Formula  Space group  Method  Result
monoclinic MgIBr  C2/m  DFT-HSE06  theoretical band gap 4.70 eV
monoclinic CsKTiSe3  C2/m  r2SCAN+rVV10  electrons per atom (filled shells, Se 4p) 4.9; band centre from the valence band top (filled shells, Se 4p) -1.33 eV